DFT results

crystal & symmetry & system & functional & remark & highest zone-center phonon frequency [cm⁻¹] \\
\hline
Ag2HgBr2I2 & P1 & - & GFN1-xTB (tight binding) & without LO-TO splitting & 160 \\
Hf4CO3 & Pm-3m & - & HSE06 & without LO-TO splitting & 570 \\
sodium metaborate & Cc & - & MACE-MPA-0 (machine-learned potential) & without LO-TO splitting & 1397 \\
PdPbF6 & R-3m & - & PET-MAD-S 1.6 (machine-learned potential) & without LO-TO splitting & 558 \\
TaVCo2Sb2 & P-4m2 & - & r²SCAN & without LO-TO splitting & 267 \\
InGa4AsSb4 & R3m & - & r²SCAN & without LO-TO splitting & 248 \\
SnTaS3Se & P3m1 & - & rVV10 & without LO-TO splitting & 333 \\
Ag2CdGeS3Se & Cm & - & HSE06 & without LO-TO splitting & 375 \\
CdPbO3 & R-3 & constrained to the CdSnO3 lattice & LDA & without LO-TO splitting & 612 \\
Pb2SnZnS4 & Pm & - & MACE-MPA-0 (machine-learned potential) & doubtful: it relaxed to a cell whose proportions differ from the given one's by over 8%; without LO-TO splitting & 277 \\
ScInSb2S6 & R3m & -1.5% isotropic strain within the (0001) plane & r2SCAN+rVV10 & without LO-TO splitting & 352 \\
VAg3 & Pm-3m & constrained to the VPd3 lattice & SevenNet-l3i5 (machine-learned potential) & without LO-TO splitting & 231 \\
half-Heusler HfPtGe & F-43m & +1.2% strain applied along the [001] axis & LDA & without LO-TO splitting & 187 \\
hexagonal close-packed aluminium & - & +1.6% [0001] uniaxial strain, lateral dimensions fixed & SevenNet-0 (machine-learned potential) & without LO-TO splitting & 214 \\
SnGeSeTe & P21/m & +1% strain applied along the [010] axis & r2SCAN+rVV10 & without LO-TO splitting & 204 \\
Na2GeClBr3 & Immm & - & r²SCAN & without LO-TO splitting & 171 \\